With r²SCAN+rVV10, we obtain for the reaction O-H* + TiCl4 → O-TiCl3* + HCl (first ligand exchange) on hydroxylated monoclinic HfO2 (-111) with terminal OH, bridging OH and H2O densities of 2.3, 2.3 and 2.3 nm⁻² respectively (simulation box cross-sectional area: 1.31 nm2) (remark: other bonds change too) an equilibrium length of the product's newly created Ti-O bond of 1.70 angstrom.